Simulation summary

[r2SCAN+rVV10] α-cristobalite SiO2(101) with 4.9 single silanols per nm², Cl atom (bonded to Mo) of intact adsorbed MoCl5, coverage 0.61 per nm²: bond length d(Cl-Mo) = 2.22 Å, perpendicular height above the outermost heavy atom of the adsorbate-free substrate = 4.0 Å